Calculated properties

crystal & symmetry & case & theory & specific surface energy [J m⁻²] \\
\hline
Ru$_{3}$Si$_{2}$W(101) & P4/mmm, #123 & 11.0 Å thick film & PET-OMat-S (machine-learned potential) & 2.50 \\
AuGa$_{2}$RhSr(110) & P4/nmm, #129 & 6.5 Å thick film & PET-MAD-S 1.6 (machine-learned potential) & 1.08 \\